DFT results

## Sc₂InN₃ (P-3m1, #164)
vdW-DF-cx results
remark: doubtful: it includes the strain energy of another functional's geometry
energy relative to the C2/m order with 44% unlike pairs: -5.533 meV/atom